First-principles data

With GGA-PBEsol, we obtain for B<sub>2</sub>PSb (R3m, No. 160) a Debye temperature from elastic constants of 622.1 K. Calculations on VNiGe (P-6m2, No. 187) with SevenNet-l3i5 (machine-learned potential) yield a Debye temperature from elastic constants of 374.3 K. Calculations on CaCu<sub>2</sub>Al (R-3m, No. 166) with r²SCAN yield a Debye temperature from elastic constants of 354.8 K. With HSE, we obtain for Li4CoN2 (Immm) a Debye temperature from elastic constants of 512.9 K.